First-principles data

compound; symmetry; case; method; remark; net magnetic moment [μB/atom]; measured
trigonal Mo₃ReS₄Se₄; P3m1; -2.25% (0001) biaxial strain, out-of-plane dimension fixed; r2SCAN+rVV10; -; 0.07; -
cubic Pr₂ZnTiO₆; Fm-3m; -; DFT (PBEsol); doubtful; 0.40; -
Heusler Ni₂MnSi; -; -; DFT (r2SCAN); -; 1.07; -
orthorhombic Fe₅NiSnGe; Amm2; -; DFT (PBE); -; 1.45; -
Ni; Fm-3m; -; DFT (r2SCAN); -; 0.72; saturation moment per atom 0.605 μB (absolute saturation)
orthorhombic FeCoNi₂; Pmm2; -0.5% strain applied along the [001] axis; optB86b-vdW; -; 1.35; -
Mn2Ge2O7; C2/m; -; PBE+U; -; 0.73; -
tetragonal Sr₂TiFeO₆; P4/mmm; -; r2SCAN+rVV10; doubtful; 0.40; -
hexagonal TlCuAl₂O₄; P-6m2; -; DFT (PBE); -; 0.02; -
orthorhombic W₅Co; Cmmm; -; DFT-LDA; -; 0.22; -
CeVO4; I41/amd; -; DFT (r2SCAN); -; 0.17; -
trigonal SnZrReSe₆; P3m1; -; DFT (PBEsol); -; 0.10; -
stannite-type Cu₂CoSiS₄; -; at p = 2.5 GPa; TPSS; -; 0.00; -
rhombohedral Nb₂FePt₃; R-3m; -; DFT (r2SCAN); not the ground state; 0.67; -
monoclinic RuCo; Pm; -; DFT (r2SCAN); -; 0.95; -
NaTi2Ni6O13; R-3; -; PBE+U; -; 0.32; -
orthorhombic La₃NiMnO₈; Cmcm; -; PBE+U; -; 0.00; -
orthorhombic MnFeNi₂; Pmmm; [001], [010] shear strain component = +2.25%; DFT (PBEsol); -; 0.00; -
B2 HfCo; Pm-3m; -; PW91; "not the ground state; doubtful"; 0.23; -
orthorhombic VNbO₄; Cmmm; -; hybrid DFT (HSE06); -; 0.33; -
Lu2Co12P7; P-6; -; DFT (PBE); -; 0.23; saturation moment per atom 0.19 μB
tetragonal CoRhAl₂; P4/mmm; -; AM05; -; 0.05; -
rhombohedral Li₂MnTa₃O₈; R3m; -; DFT (PBE); -; 0.30; -
orthorhombic VOS; Cmmm; at p = 8 GPa; DFT (PBEsol); -; 0.29; -